With r2SCAN shifted to the HSE06 gap, we obtain for beta-iron tetraphosphide in C2/c a calculated onset energy in excess of the band gap Eg of 0.17 eV, a direct absorption edge (α = 10 μm⁻¹) of 2.18 eV, a 589 nm absorption coefficient due to k-conserving transitions of 7.7 per μm and an ideal solar cell efficiency for a 0.5 μm thick absorber with direct absorption only of 22.7 %.

With r2SCAN+rVV10 shifted to the HSE06 gap, we obtain for LiAgHgI4 (lithium silver mercury iodide) in I-4 a calculated onset energy in excess of the band gap Eg of 0.03 eV, a direct absorption edge (α = 10 μm⁻¹) of 3.20 eV, a 589 nm absorption coefficient due to k-conserving transitions of 0.00 per μm and an ideal solar cell efficiency for a 0.5 μm thick absorber with direct absorption only of 9.3 %.